HSE03 run on orthorhombic MoPdSi (Pnma, no. 62) finished: volume = 14.1 Å³ per atom